{"compound": "H/Si(110) surface, H-covered everywhere but the reaction site", "system": "reaction Si3H8(g) → SiH(SiH3)2* + H* (dissociative adsorption) at two top atoms that surface each other across a trough (bare Si and bare Si), lateral cell area of 1.25 nm²", "method": "rev-vdW-DF2//r2SCAN+rVV10", "remark": "not checked against measurements", "adsorption energy before reaction (negative if bound) [eV]": -0.54, "reaction energy (from the separated reactants to the product) [eV]": -2.58}
{"compound": "hydroxylated α-cristobalite SiO2(101) with 4.9 single silanols per nm²", "system": "reaction O-Ru(EtCp)* + O3 → O-Ru(EtCpO3)* (oxidant's insertion; following O-H* + Ru(EtCp)(dmpd) → O-Ru(EtCp)* + Hdmpd; the grafted Ru is bonded to one O and one OH of the surface; dmpd = 2,4-dimethylpentadienyl), lateral cell area of 1.63 nm²", "method": "RPBE//r2SCAN+rVV10", "remark": "not checked against measurements; its electronic state is in doubt; the surface has already gained unpaired spins", "adsorption energy before reaction (negative if bound) [eV]": -0.53}